DFT results

When the Hf2TaIr(110) surface (space group P4/mmm) (film thickness 9.2 Å) is calculated with HSE06 hybrid DFT (remark: doubtful: it includes the strain energy of another functional's geometry), the E_surf is 1.98 J/m².
When the CdHgZn3Te5(010) surface (space group Cm) (film thickness 4.4 Å) is calculated with r²SCAN+D3(BJ)+SOC (remark: doubtful: it includes the strain energy of another functional's geometry), the E_surf is 0.32 J/m².
When the (110) surface of La2NiSn4 (space group Amm2) (4.8 Å film) is calculated with PET-OMat-S (machine-learned potential), the E_surf is 0.82 J/m².
We ran DFT (PBEsol) on the (001) surface of FeSi2 (space group P4/mmm) (5.1 Å film) and found that its E_surf is 2.24 J/m².
When the PdAuIn4(101) surface (space group P4/mmm) (film thickness 7.4 Å) is calculated with PET-OMat-S (machine-learned potential), the E_surf is 0.52 J/m².
When the (10-10) surface of ZrCuAl (space group P-62m) (17.0 Å film) is calculated with HSEsol (remark: doubtful: it includes the strain energy of another functional's geometry), the E_surf is 2.34 J/m².
We ran PET-MAD-S 1.6 (machine-learned potential) on the Cs2PbSbH(010) surface (space group P2_1/m) (film thickness 13.9 Å) and found that its E_surf is 0.33 J/m².
We ran optB88-vdW on the (110) surface of Y2Cu2Ga (space group Cmmm) (11.6 Å film) (remark: doubtful: it includes the strain energy of another functional's geometry) and found that its E_surf is 1.60 J/m².